Calculated properties

hexagonal WMoSe4 (space group No. 187) by rev-vdW-DF2 (remark: doubtful) → orientationally averaged effective hole mass (harmonic average) 0.956 m0
ScSbSe2Te, isolated sheet, isotropic in-plane strain of +2% by MACE-MPA-0 (machine-learned potential) → frequency of the lowest Γ-point optical mode (negative values denote imaginary frequencies) 51.36 cm-1